First-principles data

Compound & Symmetry & Theory & Lowest Γ-point phonon frequency excluding acoustic modes (imaginary reported as negative) [cm⁻¹] \\
\hline
hexagonal Al3Au2Hf3Ir & P-62m & PET-OMAD-S (machine-learned potential) & 95.26 \\